Calculated properties

HSE06 gives orthorhombic AgCuPt$_{4}$Ti$_{4}$ (No. 25) (remark: doubtful: the cell and its end members may not have kept one structure) an enthalpy of mixing ΔH$_{mix}$ from the Pmmm end members Pt$_{4}$AgCu$_{5}$ and Pt$_{4}$AgTi$_{5}$ of -48.77 meV/atom.